First-principles data

NiZrF6 (R-3)
functional: SevenNet-l3i5 (machine-learned potential)
remark: doubtful
lowest ω_opt(Γ) (< 0 if imaginary): -49.45 cm⁻¹

Al2Co (P4/mmm)
functional: DFT-r2SCAN
D_calc: 4.274 g/cm3
mean nearest-neighbour distance: 2.429 Å
a: 4.086 Å
length of lattice vector c: 2.628 Å
average distance from the Co site to its 10 nearest neighbors: 2.469 Å